diamond-cubic germanium, Hf_{Ge} center, neutral charge state, relaxed off-site Hf, interstitial-vacancy-like configuration | r2SCAN meta-GGA (remark: rough, as its electronic state depends on the k-points) | off-center displacement of Hf 2.19 Å